InGaPAs [Pmm2] | DFT (PBE) (remark: doubtful: the gap is so narrow that the bands may be crossed or inverted) | calculated smallest direct gap: 0.075 eV
Ti2RuAl3 intermetallic [I-4m2], +1.2% biaxial strain in the (001) plane | PET-OMat-S (machine-learned potential) | E(ε) − E(0): 2.259 meV atom⁻¹ | average of the two in-plane principal stresses (tension taken as positive): 2.228 GPa
LiHO [Pmc2_1] | r2SCAN meta-GGA | CBM effective mass: 0.54 m₀
B2NP [R3m], +0.75% biaxial strain in the (0001) plane | GFN1-xTB (tight binding) (remark: without LO-TO splitting) | ω_max(Γ): 947 cm^-1
W2Mo5N7 (tungsten molybdenum nitride) [P-6m2], -0.75% biaxial strain in the (0001) plane | DFT (PBE) | calculated band gap E_g: 0.0 eV
SrCuSb (strontium copper antimonide) [P6_3/mmc] | MACE-MPA-0 (machine-learned potential) | mean atomic volume: 26 Å³ per atom
SbNbTe4 [Cmmm] | DFT (PBE) | average DOS within approximately ±0.2 eV of the Fermi level: 0.472 states/eV per atom
HfZrO4 [P-4m2], +1.6% biaxial strain in the (001) plane | r2SCAN meta-GGA | calculated smallest direct gap: 4.631 eV